According to ωB97X-D3(BJ), the oxidative addition reaction CuCl + HI → CuHClI in the gas phase has a q_Hirshfeld(Cu) in the first reactant of 0.42 e, an I–H bond length (reacting bond, second reactant) of 1.61 Å, a MBO(I–H) for the reacting bond in the second reactant of 0.99 and a q_Hirshfeld(I) in reactant 2 of -0.06 e.
At the ωB97X-D3(BJ) level, the oxidative addition reaction CuCl + CH₄ → CuH(CH₃)Cl in the gas phase shows a q_Hirshfeld(Cu) in the first reactant of 0.42 e, a C–H bond length (reacting bond, second reactant) of 1.10 Å, a MBO(C–H) for the reacting bond in the second reactant of 1.00 and a q_Hirshfeld(C) in reactant 2 of -0.17 e.